According to r2SCAN, Zr4Ti7VMo4 [I4mm] (near configuration) has a density of electronic states g(E) within roughly 0.4 eV on either side of the Fermi level of 1.376 states/eV per atom and an energy change ΔE on forming the pair from isolated defects of 0.105 eV.